Computed values

We ran r²SCAN ΔSCF on r²SCAN+rVV10 geometries on a surface Mo atom (bonded to H and 10 Mo, and to C of the adsorbate; level with the adsorbate-free surface's top heavy atom) beside intact adsorbed HCHO on bare Mo(110) (coverage 0.89 per nm²) and found that its Mo 3d5/2 binding energy (referenced to the Fermi level, calibrated to one measured line) is 227.74 eV, its ΔEB(Mo 3d5/2) relative to the substrate line is -0.15 eV, its Mo 3d5/2 CLS in the initial-state approximation, relative to the substrate peak is -0.02 eV and its final-state term of ΔEB(Mo 3d5/2) relative to the substrate peak is -0.13 eV.